Q: What does GGA-PBEsol give for RuNi6Zn (P4/mmm)?
A: The mean density of states in a window of roughly ±0.4 eV centred on EF is 1.396 states/eV per atom.

Q: What does HSE give for Mg_Mn in Mn2Fe2Co (I4/mmm) (site fraction 1/10)?
A: The mean density of states in a window of roughly ±0.4 eV centred on EF is 0.363 states/eV per atom, the spin polarization P close to the Fermi level is -38.31 %, the net spin magnetic moment per cell is 69.92 Bohr magnetons and the maximum local spin moment is 3.592 Bohr magnetons.

Task: estimate the LDA result for rock-salt indium monoselenide.
Answer: mean density of states in a window of roughly ±0.4 eV centred on EF 0.446 states/eV per atom

Task: estimate the GGA-PBEsol result for Ga substituting for Ti in alpha-Ti (P63/mmc) (3.12% Ga).
Answer: mean density of states in a window of roughly ±0.4 eV centred on EF 1.245 states/eV per atom

Task: estimate the r2SCAN+SOC result for In_Mg (14-fold site) in Mg2Au4AgZn (P4/mmm) (site fraction 1/8).
Answer: mean density of states in a window of roughly ±0.4 eV centred on EF 0.258 states/eV per atom

Q: What does HISS give for Sr_La in La3HfBi5 (P6_3/mcm) (site fraction 1/12)?
A: The mean density of states in a window of roughly ±0.4 eV centred on EF is 0.265 states/eV per atom.

Q: What does optB88-vdW give for Ni_Au (14-fold site) in CaY2Au3 (P4/mmm) (site fraction 1/12)?
A: The mean density of states in a window of roughly ±0.4 eV centred on EF is 0.632 states/eV per atom.

Q: What does LDA give for V_Zr^{0} in ZrMnRh2 (Fm-3m) (periodic cell with 32 atoms)?
A: The mean density of states in a window of roughly ±0.4 eV centred on EF is 0.533 states/eV per atom, the spin polarization P close to the Fermi level is 19.47 %, the net spin magnetic moment per cell is 37.28 Bohr magnetons and the maximum local spin moment is 3.755 Bohr magnetons.

Task: estimate the HSE result for V_Hf^{0} (next to 4 C and 2 N) in HfZrCN (P4mm) (periodic cell with 48 atoms).
Answer: mean density of states in a window of roughly ±0.4 eV centred on EF 0.177 states/eV per atom

Task: estimate the LDA result for Hf3B2 (P4/mbm).
Answer: mean density of states in a window of roughly ±0.4 eV centred on EF 0.825 states/eV per atom

Task: estimate the r²SCAN result for Sn_Cr (site 2 of 2) in RhCr3S6 (R-3) (site fraction 1/9).
Answer: mean density of states in a window of roughly ±0.4 eV centred on EF 0.173 states/eV per atom, spin polarization P close to the Fermi level -31.19 %, net spin magnetic moment per cell 5.117 Bohr magnetons and maximum local spin moment 3.031 Bohr magnetons

Task: estimate the GGA-PBEsol result for Ti_Nb in Nb3In (Pm-3n) (site fraction 1/24).
Answer: mean density of states in a window of roughly ±0.4 eV centred on EF 1.278 states/eV per atom

Task: estimate the HSE result for V_Nb^{0} (next to 2 Cu, 10 Nb and 2 Ni) in Nb6NiCu (I4/mmm) (periodic cell with 32 atoms).
Answer: mean density of states in a window of roughly ±0.4 eV centred on EF 0.726 states/eV per atom

Task: estimate the BEEF-vdW result for V6IrGe (Pm-3).
Answer: mean density of states in a window of roughly ±0.4 eV centred on EF 1.089 states/eV per atom

Task: estimate the r²SCAN result for Ag3Sn (I4/mmm).
Answer: mean density of states in a window of roughly ±0.4 eV centred on EF 0.272 states/eV per atom

Task: estimate the r²SCAN result for CaRh4P3 (P4/mmm).
Answer: mean density of states in a window of roughly ±0.4 eV centred on EF 0.357 states/eV per atom